Simulation summary

When a freestanding (101)-oriented Hf0.5Zr0.5O2 thin film 8 cation layers thick, cut from the ferroelectric orthorhombic Pca2_1 phase (P ∥ c, alternating Hf/Zr planes, ε_biaxial = -3%, clean) is calculated with r2SCAN+rVV10 (remark: not checked against measurements), the energy of the equally strained crystal that it was cut from relative to the bulk monoclinic (P21/c) phase without strain is 117.9 meV per cation.